Task: estimate the rev-vdW-DF2 result for the molybdenum film growth reaction Mo(C6H6)(CO)3(g) + 6 HCOOH(g) → Mo(s) + 15 CO(g) + 9 H2(g) (remark: this method missed its lab check, putting depositions too far uphill).
Answer: electronic reaction energy ΔEr 17.18 eV, reaction Gibbs energy at 200 °C with all gaseous species at partial pressures of 1 bar 3.18 eV, reaction Gibbs energy at 300 °C with all gaseous species at partial pressures of 1 bar 0.79 eV and reaction Gibbs energy at 400 °C with all gaseous species at partial pressures of 1 bar -1.60 eV

Task: estimate the r²SCAN+rVV10//rev-vdW-DF2 result for the reaction Ir(cod)Cp(g) + 13/2 N2H4(g) → Ir(s) + 13 HCN(g) + 15 H2(g) (cod: 1,5-cyclooctadiene) (remark: this method missed its lab check, putting depositions too far uphill).
Answer: electronic reaction energy ΔEr 17.24 eV, reaction Gibbs energy at 200 °C with all gaseous species at partial pressures of 1 bar -0.91 eV, reaction Gibbs energy at 300 °C with all gaseous species at partial pressures of 1 bar -3.83 eV and reaction Gibbs energy at 400 °C with all gaseous species at partial pressures of 1 bar -6.80 eV

Task: estimate the optB88-vdW//rev-vdW-DF2 result for the reaction Ru(dmpd)2(g) + 3/2 (CH3)3CNH2(g) → Ru(s) + 37/4 C2H4(g) + 3/2 HCN(g) (dmpd: 2,4-dimethylpentadienyl) (remark: this method missed its lab check, putting depositions too far uphill).
Answer: electronic reaction energy ΔEr 8.21 eV, reaction Gibbs energy at 200 °C with all gaseous species at partial pressures of 1 bar 0.81 eV, reaction Gibbs energy at 300 °C with all gaseous species at partial pressures of 1 bar -0.57 eV and reaction Gibbs energy at 400 °C with all gaseous species at partial pressures of 1 bar -1.93 eV

Task: estimate the rev-vdW-DF2 result for the reaction Rh(CH2CHCH2)3(g) + 3/2 CH3CH(CH3)OH(g) → Rh(s) + 3/2 CH3C(CH3)O(g) + 3 CH3CHCH2(g) (remark: this method missed its lab check, putting depositions too far uphill).
Answer: electronic reaction energy ΔEr -0.84 eV, reaction Gibbs energy at 200 °C with all gaseous species at partial pressures of 1 bar -2.90 eV, reaction Gibbs energy at 300 °C with all gaseous species at partial pressures of 1 bar -3.30 eV and reaction Gibbs energy at 400 °C with all gaseous species at partial pressures of 1 bar -3.69 eV